{"formula": "NbMo2WSe8", "sg": "Pmm2", "case": "-0.75% biaxial strain in the (010) plane", "xc": "rVV10", "N(E) within ~0.4 eV of E_F [states/eV per atom]": 0.374, "energy difference ΔE with respect to the unstrained lattice [meV atom⁻¹]": 1.458, "average in-plane normal stress (+ tensile, − compressive) [GPa]": -1.463}
{"formula": "Ni₄GeSi₃", "sg": "Pm", "case": "+1.5% biaxial strain in the (001) plane", "xc": "GGA-PBE", "volume per atom [Å³ per atom]": 12.8}